r2SCAN on HSE06 geometries run on zircon-type ZrSiO4, H_i–V_O center, charge -2, spin 1/2, about C1 symmetry, nucleus: O with 1 Si at 1.72 Å and 2 Zr at 2.11 to 2.23 Å, 3.81 Å from the atom with the most spin finished: spin density integrated over the atom's Voronoi cell = 0.015 electrons
ωB97M-V//r2SCAN+rVV10 run on CO adsorbed on As-S dimer-terminated GaAs(100)-(2×2), non-dissociative adsorption, θ = 0.78 nm⁻² (remark: not checked against measurements; a bond of the surface opens) finished: electronic adsorption energy ΔE_ads, exothermic negative = 0.04 eV
r2SCAN run on α-Al2O3 [No. 167], V_Al–Ge_Al center, most favourable atomic arrangement for each defect charge (remark: the spin is unsure; the supercell may bias an open shell's anisotropy; not checked against measurements) finished: rate of change of formation energy with (001) in-plane biaxial tensile strain at charge 0 = -27 meV/%, minimum ∂E_form/∂ε over orientations, uniaxial tension along [100] with lateral relaxation, charge state 0 = -10 meV/%, highest slope of formation energy vs. tensile strain among defect orientations, uniaxial stress along [100], charge 0 = -10 meV/%
r2SCAN ΔSCF on r2SCAN+rVV10 geometries run on α-quartz SiO2(0001) with a geminal silanol surface concentration of 9.7 × 10¹⁴ cm⁻², F atom (bonded to Si; one of 2 alike) of intact adsorbed SiF2, θ = 0.70 nm⁻² (remark: not checked against measurements) finished: ΔBE(F 1s) vs. F bonded to Si in SiF2(g) = -1.93 eV, ΔBE_initial(F 1s) vs. F bonded to Si in SiF2(g) = -0.86 eV, final-state relaxation contribution to the F 1s chemical shift from fluorine bonded to silicon in the free SiF2 molecule = -1.07 eV
r2SCAN ΔSCF on r2SCAN+rVV10 geometries run on clean monoclinic HfO2(001) surface, C atom (in C5HF6O2; bonded to 3 F and C; C-F 1.32 to 1.41 Å, C-C 1.56 Å) of reacted hexafluoroacetylacetone (enol) (split into C5HF6O2 (on Hf and O) and H (on O)), θ = 0.95 nm⁻² (remark: not checked against measurements; the surface is metastable, as it has a lower form; other products may be lower; less sure, as electrons probably drifted into a level that the hole pulls down) finished: chemical shift of the carbon 1s binding energy relative to carbon bound to 3 F and C in Hhfac vapour, with its heavy neighbours 1.32, 1.34, 1.35 and 1.54 Å away = -1.48 eV, final-state (screening) part of the C 1s shift (relative to C bonded to 3 F and C in gaseous Hhfac, 1.32, 1.34, 1.35 and 1.54 Å from its heavy neighbours) = -1.41 eV
RPBE+D4 run on S impurity at the coincidence-matched Ru(0001)/bilayer-graphene heterointerface, 1 solute per 0.82 nm², 13:16 surface-cell coincidence, twist 13.9°, graphene strain -1% and -1% (remark: the same calculation in r2SCAN missed its lab check; an idealized interface, with no sites tried inside the graphene; its dispersion energy is unsure; its electronic state is unsure) finished: per-solute change in Griffith work of fracture with the solute retained on the graphene surface (Rice-Wang theory, negative if embrittling) = 3.40 eV
B3LYP-D4/C-PCM run on the second transition state in the aqueous cleavage of the Ga-O bond of Ga(OH)2(H2O)-OZn(OH)(H2O)2 (a cluster model of an oxide of In, Ga, Zn or Sn, such as IGZO or ITO) by HF with H3O⁺, 3 further explicit waters, etchant at 1 mol/L, its parts already together, a path on which the metal first binds the new group; at this point: Ga-O breaks and 2 H transfers finished: Ga–O(leaving group) distance = 2.153 Å, imaginary frequency magnitude = 851 cm^-1
r2SCAN on HSE06 geometries run on diamond-cubic Ge, S_Ge–Ga_Ge center, at the measured lattice, charge 0, spin 1/2, about C3v symmetry, nucleus: Ge with 4 Ge at 2.45 Å, 6.11 Å from the atom with the most spin, mean of 6 alike (remark: the cell is far too small for this state; sensitive to the k-mesh) finished: spin density integrated over the atom's Voronoi cell = 0.013 electrons
HISS run on zinc-blende ZnSe [F-43m], Fe on Zn's site, net spin 5 μB at charge +1 and 4 μB at charge 0 (remark: such values missed their lab check) finished: emission FWHM at 0 K for electron capture in charge state +1 = 0.21 eV
r2SCAN ΔSCF on r2SCAN+rVV10 geometries run on distorted, bare (100) slab of cubic TaN, F atom (bonded to Ta of the surface; F-surface Ta 1.88 Å) of reacted hexafluorobutadiene (split into C4F2 (on N and Ta) and 4 × F (on Ta)), θ = 0.65 nm⁻² (remark: not checked against measurements; the thin slab distorts; the surface is metastable, as it has a lower form; the slab is probably too thin, so it may be 0.4 eV off; other products may be lower) finished: ΔE_B(F 1s) + Φ(adsorbate-free surface), relative to gaseous C4F6 F bonded to C at 1.31 Å = -6.85 eV, initial-state part of the F 1s shift (relative to F bonded to C in gaseous C4F6, F-C 1.31 Å, after adding the adsorbate-free surface's work function) = -3.49 eV, final-state (screening) part of the F 1s shift (relative to F bonded to C in gaseous C4F6, F-C 1.31 Å, after adding the adsorbate-free surface's work function) = -3.36 eV
r2SCAN on HSE06 geometries run on wurtzite AlN, point defect Na_Al, charge 0, spin 1, about Cs symmetry, nucleus: N with 4 Al at 1.87 to 1.90 Å, 2.85 Å from the atom with the most spin, mean of 2 alike (remark: in a test radical the isotropic part was over 25% off the all-electron value) finished: ¹⁴N Fermi contact hyperfine constant = 2.31 MHz, axial part b of the ¹⁴N hyperfine interaction (A∥ = a_iso + 2b) = 1.60 MHz
HSE06 run on SiO2 on Si0.75Ge0.25(110) strained to Si, Si dangling bond (backed by three Si, a centre of the Pb family) near the interface, 0.9 Å into the Si0.75Ge0.25 from interface 1, total charge 0, reaction: Si• + NH3 → Si-NH2 + H (remark: one path at one site in one model; the bonds that change differ from those named; the released atom ends up bonded, not free; the products have a lower arrangement; not checked against measurements) finished: final-state energy relative to the isolated neutral dangling bond and gas-phase NH3 = 0.79 eV
r2SCAN+rVV10 run on clean TiN(100), etch step *Ti + *NH2 + HCl(g) → *Ti-Cl + NH3(g) (HCl turning NH2 into NH3; once the site has reacted with 2 HCl), simulation cell with a 1.16 nm² cross-section parallel to the surface (remark: not checked against measurements; other bonds change too) finished: reaction energy from the separated reactants to the separated products, at the best site found = -1.37 eV
HSE06 run on 4H-SiC [No. 186], point defect S_Si, 4H polytype, charge -1, spin 1/2, on the quasi-cubic site of Si, about Cs symmetry, nucleus: S with 3 C at 1.87 to 1.92 Å, part of the defect, 1.91 Å from the atom with the most spin (remark: the isotropic part lacks core polarization) finished: isotropic hyperfine parameter a for ³³S = 708 MHz, dipolar part T of the ³³S hyperfine tensor (A∥ = A_iso + 2T) = 10.7 MHz
RPBE//rev-vdW-DF2 run on dissociation of adsorbed CH2NC into adsorbed CH2 and CN on the Si-terminated Mo5Si3(110) surface (remark: not checked against measurements) finished: reaction energy at infinite separation of the adsorbed species = -0.35 eV
HISS run on diamond cubic Si [No. 227], F_i–C_i center, N↑ − N↓ equivalent to 1 μB at q = 0 and 0 μB at q = -1 (remark: such values missed their lab check) finished: reorganization energy in charge state 0, from the optimized geometry of charge state -1 = 0.14 eV, Huang–Rhys factor in charge state 0, starting from the geometry of charge state -1 = 3.6, effective phonon energy ħΩ in charge state 0, along the 0/-1 configuration coordinate = 38 meV, reorganization energy in charge state -1, from the optimized geometry of charge state 0 = 0.14 eV, Huang–Rhys factor in charge state -1, starting from the geometry of charge state 0 = 3.4, effective phonon energy ħΩ in charge state -1, along the 0/-1 configuration coordinate = 41 meV
r2SCAN run on TiC [No. 225], (210) surface plane, C site 1.79 Å under the highest surface atom, optimized 1×1 slab, 15.5 Å thick, cut between layers with spacing d = 0.97 Å, Ti + C termination at both top and bottom (remark: may depend on the slab's thickness) finished: vertical shift from the bulk lattice site (positive towards the vacuum) = 0.10 Å, magnitude of the lateral shift from the unrelaxed bulk position = 0.01 Å, Bader effective charge Q = -1.82 e, shortest C-Ti interatomic distance = 2.05 Å
RPBE//rev-vdW-DF2 run on H2O adsorbed on Ru(10-15) precovered with 2.4 Me-amd per nm², 1.69 nm² cell, Me-amd: N,N'-dimethylacetamidinate (remark: the same calculation in rev-vdW-DF2 missed its lab check on clean surfaces) finished: adsorbate binding energy (negative = attractive) = 0.07 eV
ωB97M-V//ωB97X-D3(BJ) run on homogeneous gas-phase protolytic reaction between RuOF4 and CH3OH producing RuO(CH3O)F3 and HF finished: Eckart tunneling correction factor for the highest transition state at 100 °C = 1, Eckart tunneling correction factor for the highest transition state at 200 °C = 1, Eckart tunneling correction factor for the highest transition state at 300 °C = 1, Eckart tunneling correction factor for the highest transition state at 400 °C = 1
HSEsol run on rutile SnO2, Zn_Sn–Sb_Sn center, most favourable atomic arrangement for each defect charge (remark: not checked against measurements) finished: trace of the relaxation volume tensor for q = +1, E_F at the VBM = -0.9 Å³, V_rel (q = +1, E_F = CBM) = 7.7 Å³
r2SCAN run on amorphous In-Ga-Zn-O (In:Ga:Zn = 1:3:2), O atom (bonded to 2 Ga and 1 Zn; 3.35 Å from the defect) at an O vacancy (charge 0; the missing O was bonded to 2 In and 1 Ga; nearest metals In at 1.3 Å, In at 1.8 Å, Ga at 2.9 Å, Zn at 3.3 Å and Zn at 3.5 Å) (remark: such values missed their lab check; a learned potential made the glass) finished: ¹⁷O quadrupolar coupling constant C_Q = 5.02 MHz, quadrupolar asymmetry parameter η_Q = 0.38
HSE06 on r2SCAN geometries run on In2O3 (Ia-3) doped with antimony to 9.5×10²⁰ cm⁻³ (3.12% of the indium sites), dopants: neutral and periodic, site neighbors: 6 O, lattice: undoped r2SCAN, site symmetry: -3, SOC: off (remark: this method missed its lab check; another form is close in energy, and other methods may prefer it) finished: calculated energy gap change of the dopant-free host with an equal number of excess electrons in a homogeneous neutralizing background = -0.215 eV, shift of the absorption edge to higher energy in the dopant-free host with the same number of extra electrons in jellium = 1.595 eV, optical effective mass for the same electron doping modelled by a uniform neutralising background instead of dopants = 0.426 m_0, unscreened free-carrier plasma energy of the undoped crystal with as many electrons and a uniform neutralising background = 2.48 eV
LC-ωPBE-D3(BJ)/SMD//B3LYP-D4 run on the aqueous cleavage of the Si-O bond of Si(CH3)(OH)2-OSiH3 (a cluster model of a low-k organosilicate) by H3PO4, 6 further explicit waters, etchant at 1 mol/L, associative path (remark: this method missed its lab check; the change with temperature is unreliable) finished: per-bond log10 TST rate (rate in s⁻¹) for 1 M etchant at T = 80 °C = 0.8, per-bond log10 TST rate (rate in s⁻¹) for 1 M etchant at T = 160 °C = 1.2
LAK on r2SCAN geometries run on amorphous In-Zn oxide (In:Zn = 2:1), In atom (bonded to 5 O; to 6 O without the defect; 2.43 Å from the defect) at an O vacancy holding two H (charge 0; as two H on metals; the missing O was bonded to 4 In; nearest metals In at 1.9 Å, In at 2.1 Å, In at 2.4 Å, In at 2.6 Å and In at 3.4 Å) (remark: such values missed their lab check, which had only other elements; a learned potential made the glass) finished: ¹¹⁵In C_Q = 259 MHz
rev-vdW-DF2 run on Al(CH3)3 adsorbed on Al-terminated Al3Ti(110) precovered with 17.9 Ti per nm², 1.4 nm² cell (remark: the surface itself rearranges; the program warned about an electronic state; an adsorbed state may be short-lived; it may split as it lands) finished: change in work function due to adsorption = -0.31 eV, highest unscaled harmonic adsorbate frequency ω_max = 3023 cm^-1
r2SCAN+rVV10 with PBEsol's Born charges and ε∞ run on (001)-stacked superlattice of MgO and ZnO, both in the sodium chloride structure, cation planes alternating 2 then 1, stress-free, I4/mmm, a ≤ b in pseudocubic axes, single domain at 0 K, constant-strain (clamped) (remark: not checked against measurements; r2SCAN+rVV10 misses the rise in permittivity seen in real (Be,Mg)O films) finished: orientationally averaged static dielectric constant = 12.5, static dielectric constant perpendicular to the layers = 12.3, total (electronic + ionic) dielectric constant along a = 12.6, b-axis static dielectric constant = 12.6, c-axis static dielectric constant = 12.3
rev-vdW-DF2 run on TaI adsorbed on Si-terminated TaSi2(10-12) with 15.7 × 10¹⁴ atoms/cm² of predeposited Si, 1.53 nm² of surface per periodic cell (remark: the surface itself rearranges; the layer rearranges into a lower form than its reference; the layer is metastable) finished: net Bader charge of the adsorbate = 0.53 e, change in work function due to adsorption = 0.13 eV, highest unscaled harmonic adsorbate frequency ω_max = 186 cm^-1
r2SCAN+rVV10 run on one-third dissociated H2S monolayer on zinc-blende ZnS(110) (one molecule per surface Zn, fragments SH and H), band of the symmetric S-H stretch of hydrogen-bonded SH2 bonded to Zn (one mode per cell) at the reacting site after the step S-H* + MoO2Cl2 → S-MoO2Cl* + HCl, cell covering 1.2 square nanometres (remark: not checked against measurements; the product may have lower forms) finished: out-of-plane IR intensity per cell = 4.4 km/mol
r2SCAN ΔSCF on r2SCAN+rVV10 geometries run on hydroxylated monoclinic ZrO2(-111), with 4.5 bridging OH per nm², Cl atom (bonded to Ti, and to Zr of the surface; one of 2 alike) of intact adsorbed TiCl4, coverage 0.75 per nm² (remark: not checked against measurements; a bond of the surface opens) finished: ΔBE(Cl 2p3/2) vs. Cl bonded to Ti in TiCl4(g) = -2.69 eV, ΔBE_initial(Cl 2p3/2) vs. Cl bonded to Ti in TiCl4(g) = -1.45 eV, final-state relaxation contribution to the Cl 2p3/2 chemical shift from chlorine bonded to titanium in the free TiCl4 molecule = -1.24 eV
HSE06 on r2SCAN geometries run on Ga2O3 (amorphous), Ga atom (neighbours O at 1.84, 1.84, 1.92, 1.94 and 2.10 Å; nearest metal Ga at 2.91 Å; 4.92 Å from the defect) at an O vacancy holding one H (charge 0; as H on metal; the missing O was bonded to 3 Ga; nearest metals Ga at 1.9 Å, Ga at 2.1 Å, Ga at 2.3 Å, Ga at 3.1 Å and Ga at 3.1 Å) (remark: a learned potential made the glass; this form is never the stable one in HSE06) finished: atomic s spin population ρ_s in the PAW sphere = 0.008 electrons, l = 1 projected spin population in the atom's PAW augmentation sphere = 0.007 electrons, spin-up minus spin-down d occupation in the atom's PAW sphere = 0.002 electrons
r2SCAN run on rearranged amorphous Si3N4 with NH2 and NH, then modified by adding 0.9 HF per nm², recoil ejection of SiF from the surface, center-of-mass impulse on SiF along the outward normal, with its Si atom 2.60 Å below the highest atom and 3 Si-N bonds to the substrate, cell area 1.16 nm², T = 0 K (remark: a learned potential made the glass) finished: pre-kick mean Si-N bond length to the surface = 1.73 Å, Si-F bond distance internal to the group, pre-kick = 1.61 Å, net Bader charge on the group before the kick = 2.25 e, q(Si) of the kicked atom (Bader partitioning, before recoil) = 3.11 e, mean partial charge from Bader analysis on the nitrogen attached to it before momentum transfer = -2.07 e
rev-vdW-DF2 run on the reaction Si3H8* + Cl* → SiH3SiH2SiH2* + HCl* on Si-terminated tetragonal WSi2(112) precovered with 8.0 Cl per nm², 1.24 nm² cell (remark: the layer has a lower arrangement that the search missed; the barrier may be too high, as the path starts above the reactants' lowest state; the surface itself rearranges; the layer rearranges into a higher form than its reference, and a lower one may exist; may include a further rebuilding of the surface) finished: d_TS(Si-H), breaking bond = 1.80 Å, forming H-Cl bond distance at the TS = 1.66 Å, absolute value of the transition-state imaginary frequency, frozen slab = 774 cm^-1, Bader charge on the adsorbate in the transition state (net) = -0.20 e, change in forward activation energy on including zero-point energy = -0.10 eV